Calculated properties

1. gaseous VOCl3⁻, doublet, anion of: trichlorooxovanadium: ωB97X-D3(BJ) interatomic distance d(V-O) 1.559 angstrom, center–ligand internuclear distance R(V–Cl) 2.261 angstrom, narrowest Cl–V–Cl angle 104 deg, ∠(Cl–V–Cl)_max 113 deg, smallest angle subtended at vanadium by its chlorine and oxygen neighbours 106 deg, widest Cl–V–O angle 114 deg
2. AuAl in P21/m, single-crystalline, (110) top surface, I ∥ [001], specularity parameter p = 0 at all surfaces: r²SCAN + a Boltzmann size-effect model (remark: not checked against measurements; its bulk resistivity comes from a calculation that missed its lab check) ρ(295 K) of a square wire, w = h = 5 nm 19.8 μΩ cm, ρ(295 K) of a square wire, w = h = 10 nm 13.9 μΩ cm, ρ(295 K) of a square wire, w = h = 20 nm 10.9 μΩ cm
3. 2H-aluminum nitride, (Mg_Al + H_i) complex, most favourable atomic arrangement for each defect charge: HSE06 (remark: the pair may not be bound; not checked against measurements) formation enthalpy change ΔHf of the defect (q = -2, EF = E_VBM) at -1.5% hydrostatic volumetric strain 184 meV, formation enthalpy change ΔHf of the defect (q = -2, EF = E_VBM) at +1.5% hydrostatic volumetric strain -186 meV, strain-induced shift in formation energy under -2% in-plane biaxial strain on (001), q = -2, EF = E_VBM 658 meV, strain-induced shift in formation energy under +2% in-plane biaxial strain on (001), q = -2, EF = E_VBM -725 meV, change in defect formation energy at -1% strain under uniaxial stress along [100] for charge state -2, most favorable orientation, Fermi level at the VBM 127 meV, change in defect formation energy at +1% strain under uniaxial stress along [100] for charge state -2, most favorable orientation, Fermi level at the VBM -135 meV
4. SiH4 adsorbate on NH2/NH-terminated β-Si3N4(10-10) (4.5 NH2 nm⁻², 4.5 NH nm⁻²), intact molecule, surface coverage 0.76 nm^-2: r²SCAN+rVV10 q_ads (Bader, net) 0.00 e, vacuum-level change caused by the adsorbate 0.08 eV
5. one Ne atom on free-standing monolayer h-BN with a ten-atom hole (two fused rings) whose 8 rim atoms each carry one H, the relaxed defect's two sides differ, and one is called the upper, in its physisorption well on the upper side: HSE06-D3(BJ) on r²SCAN+rVV10 geometries computed Γ-point energy gap Eg in a supercell with 94 sheet atoms 5.62 eV
6. non-resonant production of the fragment ion pair Sc⁺ + SH⁻ by electron impact on gaseous Sc(SH): B2GP-PLYP-D3(BJ)//ωB97X-D3(BJ) (remark: not checked against measurements; a ground state's spin is unsure) thermodynamic threshold (T = 0 K) 7.45 eV
7. amorphous form of InGaZnO4, In atom (bonded to 5 O; 3.04 Å from the defect) at interstitial H (charge -1; as a hydroxyl; nearest metals Ga at 2.3 Å, In at 2.4 Å, Ga at 2.4 Å, Ga at 2.6 Å and In at 3.0 Å): r²SCAN (remark: such values missed their lab check, which had only other elements; a learned potential made the glass; metals trap two of the electrons, and in HSE06 such forms are almost never as stable as charge +1; includes a lasting rearrangement of the glass) ¹¹⁵In quadrupole coupling C_Q (eQV_zz/h) -173 MHz, electric field gradient asymmetry parameter 0.85
8. HF + SiF2(OH)2 → H2O + SiF3(OH) (in water), undissociated solutes at 1 mol L⁻¹ in pure water, no explicit solvent molecules: LC-ωPBE-D3(BJ)/SMD//B3LYP-D4 (remark: checked against only a few measurements; the continuum hydrates HF too weakly) ΔG of reaction (25 °C) -18.0 kJ mol⁻¹
9. HCOOH* dissociation to CHOH* + O* at the (111) surface of rhodium: rev-vdW-DF2 (remark: this method missed its lab check) barrier height from the adsorbed reactant to the transition state 1.03 eV, transition-state energy referenced to the vapor-phase reactant 0.29 eV
10. hexagonal lanthanum oxide in P-3m1, (V_O + H_i) complex, charge -2, spin 3/2, on the O site with 4 La at a mean 2.39 Å, about C3v symmetry, nucleus: O with 4 La at 2.31 to 2.46 Å, 2.41 Å from the atom with the most spin, mean of 3 alike: PBEsol on HSE06 geometries (remark: the ground state is unsure) ¹⁷O Fermi contact term -0.01 MHz, ¹⁷O anisotropic hfi parameter (A∥ − a)/2 0.91 MHz, net spin within the atom's Voronoi cell 0.125 electrons
11. amorphous Al2O3/monolayer MoS2 stack, added F atom (bonded to 1 Al at 1.66 Å; 0.8 Å into the amorphous Al2O3 from the interface) at an O dangling bond (backed by one Al) with F in place of the O (charge 0; 0.8 Å into the amorphous Al2O3 from the interface) in a stack: HSE06 on HSE06+D3(BJ) geometries (remark: one small model of the interface) ground-state IAO charge of F -0.60 e
12. reaction Ru(acac)(CO)2* → Ru(CO)2* + acac* on Ru/Si-terminated CsCl-type RuSi(110), acac: acetylacetonate: harmonic transition-state theory on r²SCAN+rVV10//rev-vdW-DF2 (remark: the same calculation in rev-vdW-DF2 missed its lab check on barriers; the saddle is mainly another motion than the bond's breaking) 200 °C forward rate constant, log10(k/s⁻¹) -3.6, 300 °C forward rate constant, log10(k/s⁻¹) -0.6, 400 °C forward rate constant, log10(k/s⁻¹) 1.4, log10 of the reverse rate coefficient in s⁻¹ per surface site at 300 °C, for unit coverages of the reacting species 2.9
13. product complex (PC) for the ligand exchange RhCl(CO)2(g) + Zn(C2H5)2(g) → Rh(C2H5)(CO)2(g) + Zn(C2H5)Cl(g), singlet spin state: ωB97X-D3(BJ) entropy difference ΔS vs. free reactants (298 K, 1 bar) -184.0 J/(mol K), Rh–Zn bond length (additional bond between the reactants) 2.49 angstrom, Rh-Zn Mayer bond order (extra bond between the reactants) 0.29, overall charge on the first reactant's atoms by Hirshfeld (stockholder) partitioning -0.07 e
14. Si40O40N18C10H14 model of amorphous SiOCN with 11 at.% hydrogen, one NH3 molecule, at one cell's bottleneck, in a ring of 8 Si, 2 C, 1 N and 5 O atoms, centred 2.22 Å from the nearest atom of the undisturbed glass, closest contact H to N 1.91 Å, at the transition state: r²SCAN+rVV10 (remark: the glass is a bond-switching model) rigid-host harmonic frequency ω of guest mode 7 (in descending order of frequency) 550 cm^-1, rigid-host harmonic frequency ω of guest mode 8 (in descending order of frequency) 430 cm^-1, rigid-host harmonic frequency ω of guest mode 9 (in descending order of frequency) 330 cm^-1, rigid-host harmonic frequency ω of guest mode 10 (in descending order of frequency) 300 cm^-1, rigid-host harmonic frequency ω of guest mode 11 (in descending order of frequency) 200 cm^-1
15. O vacancy with added NH near the interface of amorphous HfO2 on amorphous In3GaZn2O8, 0.5 angstroms inside the In3GaZn2O8 (amorphous) from interface 1: HISS (remark: one site in one model; a metastable level in HSE06; the glass itself may hold the carrier; the passivant doesn't stay bonded at the defect; the same calculation in HSE06 missed its lab check) (+1/0) charge transition level above the a-In3GaZn2O8 VBM 0.96 eV
16. the gas-phase reaction Si(CH3)3(N(CH3)2) + SiF(OH)(OSiH3)2 → Si(CH3)3(OSiF(OSiH3)2) + HN(CH3)2, second reactant: a molecular model of a silanol beside a fluoride; surface modeled: silica: transition-state theory with Eckart tunneling on ωB97M-V//ωB97X-D3(BJ) (remark: not checked against measurements) log10 per-collision reaction probability (HPL, 100 °C) -10.9, log10 per-collision reaction probability (HPL, 200 °C) -10.4, log10 per-collision reaction probability (HPL, 300 °C) -10.1, log10 per-collision reaction probability (HPL, 400 °C) -9.8